[HSE06 ΔSCF on r2SCAN geometries] diamond cubic elemental silicon (Fd-3m), Ge-Te pair (Ge_Si–Te_Si), charge 0, atom: Te with 3 Si at 2.63 to 2.66 Å and 1 Ge at 2.76 Å, part of the defect (remark: such values missed their lab check, which had only other elements; one k-point can split like atoms by about 0.3 eV; less sure, as charge may have moved towards the hole): Te 3d binding energy minus that of tellurium substituting for silicon in charge state +2 = -1.34 eV
[HSE06 ΔSCF on r2SCAN geometries] sphalerite-type cadmium(II) telluride, Ag-H pair (Ag_Cd–H_i), charge 0, atom: Te with 1 H at 1.70 Å and 3 Cd at 2.92 Å, 1.7 Å from the defect (remark: such values missed their lab check, which had only other elements): binding-energy shift of the Te 3d photoemission peak from its position in the defect-free material = 0.88 eV